Task: estimate the optB88-vdW//rev-vdW-DF2 result for the reaction Ir(C2H4)2(acac)* → Ir(C2H4)(acac)* + C2H4* on Ir(111) precovered with 5.0 C2H5 per nm² (1.61 nm² cell, acac: acetylacetonate) (remark: the same calculation in rev-vdW-DF2 missed its lab check on clean surfaces' barriers; any barrier to entering the layer is left out; DFT didn't follow the whole path).
Answer: E_TS relative to the gas-phase reactant 1.00 eV

Q: What does rev-vdW-DF2 give for the reaction ScCp3* → Sc(cyclo[CCHCHCHCH])Cp2* + H* on Al/Sc-terminated Al3Sc(111) precovered with 15.3 Al per nm² (in-plane cell area 2.03 nm²) (remark: this method missed its lab check on clean surfaces' barriers; the barrier may be too high, as the path starts above the reactants' lowest state; the surface itself rearranges; a lower path, on which other bonds change too, may exist; the barrier may be too low, as DFT didn't follow the whole path)?
A: The E_TS relative to the gas-phase reactant is -0.17 eV and the ΔE_TS relative to the clean surface (gas-phase reference for both) is 0.28 eV.